1. Li2MgHgN2 (R3m): r2SCAN+rVV10 (remark: doubtful: it includes the strain energy of another functional's geometry) formation energy -0.28 eV per atom